Computed values

formula  space group  system  theory  remark  result
Ni2Si  Pnma  interstitial O next to a vacancy of Ni, vacancy on the 4c Ni site whose nearest neighbor is Si at 2.32 Å  RPBE  not checked against measurements  ΔEf relative to the most stable O site (Ni-rich limit set by E_f = 0 for a native defect) 0.36 eV; ΔEf relative to the most stable O site (Si-rich limit set by E_f = 0 for a native defect) 0.00 eV; relative formation energy of O (most stable site = 0) at chemical potentials midway between the two limits 0.00 eV
ReAl6  Cmcm  (V_Re–O_i) defect complex  r2SCAN  not checked against measurements; probably only metastable against splitting into two defects  ΔEf relative to the most stable O site (Al-rich limit set by E_f = 0 for a native defect) 0.40 eV; ΔEf relative to the most stable O site (Re-rich limit set by E_f = 0 for a native defect) 3.08 eV; relative formation energy of O (most stable site = 0) at chemical potentials midway between the two limits 1.74 eV